{"compound": "Zn7In", "space_group": "Fm-3m, #225", "method": "r2SCAN", "plasma frequency [eV]": 11.59, "RMS Fermi velocity [×10⁵ m/s]": 16.7, "electrical resistivity times electron MFP [×10⁻¹⁶ Ω m²]": 6.24}
{"compound": "Sr2MgSb2", "space_group": "Cmc21", "method": "r2SCAN+rVV10", "elastic stiffness constant C44 [GPa]": 18.2, "elastic stiffness constant C55 [GPa]": 29.7, "elastic stiffness constant C66 [GPa]": 32.0}
{"compound": "Bi3InMo2O12", "space_group": "C2/c, #15", "method": "r2SCAN", "density of states effective mass for electrons [m0]": 5.1, "effective density of states for electrons at room temperature [cm^-3]": 2.9e+20, "gap to the next-higher conduction band [eV]": 0.00, "hole effective mass [m0]": 3.4, "density of states effective mass of holes [m0]": 5.4, "NV (300 K) [cm^-3]": 3.1e+20}
{"compound": "Ca2Ir3ZnGe4", "space_group": "P-4m2", "method": "r2SCAN", "4p-projected electron count per Ge site in the occupied bands": 3.1, "mean energy of the filled germanium 4p states measured from the Fermi level [eV]": -3.83}
{"compound": "K3EuSi2O7", "space_group": "P6_3/mmc, #194", "method": "r2SCAN", "NV (300 K) [cm^-3]": 7.9e+20, "energy offset ΔE to the next same-spin valence band [eV]": 0.00, "separation of the valence-band edges of the two spin channels [eV]": 0.30}
{"compound": "Y2RuCuC", "space_group": "P4/mmm, #123", "method": "r2SCAN", "remark": "metallic, and in good metals electrons carry most of the heat", "bulk/shear modulus ratio": 1.99, "longitudinal wave speed cL [km/s]": 5.59, "S-wave velocity VS [km/s]": 3.07, "average speed of sound [km/s]": 3.42, "Debye temperature θD [K]": 384, "κL,min [W/m·K]": 0.93}
{"compound": "Mn5Pd6Ge", "space_group": "C2/m, #12", "method": "r2SCAN", "Fermi-level density of states [per eV per atom]": 0.31}
{"compound": "LiTlMoO4", "space_group": "Cm, #8", "method": "r2SCAN", "VB1–VB2 splitting [eV]": 0.59}
{"compound": "Ca2MgAgN", "space_group": "P4/mmm, #123", "method": "r2SCAN", "ε2 at 0.5 eV excluding the intraband (Drude) term": 50, "ε2 at 0.75 eV excluding the intraband (Drude) term": 21, "ε2 at 1 eV excluding the intraband (Drude) term": 8.3, "ε2 at 1.25 eV excluding the intraband (Drude) term": 4.0, "ε2 at 1.5 eV excluding the intraband (Drude) term": 2.4, "ε2 at 2 eV excluding the intraband (Drude) term": 3.3}
{"compound": "HfNbZn6", "space_group": "P4/mmm, #123", "method": "r2SCAN", "N(EF) including spin-orbit coupling [per eV per atom]": 0.44, "atomization energy per atom with SOC [eV per atom]": 2.86}
{"compound": "Nb4SiSb2", "space_group": "I4/mcm, #140", "method": "r2SCAN", "perceptual lightness L*": 78, "a*": -2, "CIE b*": 4, "chroma in the CIE L*a*b* colour space": 4}
{"compound": "Sr2Ni3", "space_group": "Cmce, #64", "method": "r2SCAN", "incompressibility [GPa]": 60}
{"compound": "Ir6In5B2", "space_group": "P-62m, #189", "method": "r2SCAN", "Ir–B nearest-neighbor distance [Å]": 2.16, "Ir–In nearest-neighbor distance [Å]": 2.69}
{"compound": "Rb2PaAt6", "space_group": "Fm-3m, #225", "method": "r2SCAN+rVV10", "rubidium electric field gradient (Vzz) [×10²¹ V/m²]": 0.00, "astatine electric field gradient (Vzz) [×10²¹ V/m²]": 13.9, "EFG asymmetry parameter η at the At site": 0.00}
{"compound": "SrPd(IO3)4", "space_group": "P1, #1", "method": "r2SCAN", "formation energy [eV per atom]": -0.72}
{"compound": "Ag4InGa4", "space_group": "P4_2/nmc, #137", "method": "r2SCAN", "silver electric field gradient (Vzz) [×10²¹ V/m²]": -4.18, "EFG asymmetry parameter η at the Ag site": 0.16, "indium electric field gradient (Vzz) [×10²¹ V/m²]": -14.0, "EFG asymmetry parameter η at the In site": 0.00, "absolute value of the nuclear quadrupole coupling constant of indium [MHz]": 260, "highest pure quadrupole resonance frequency of indium [MHz]": 43.4}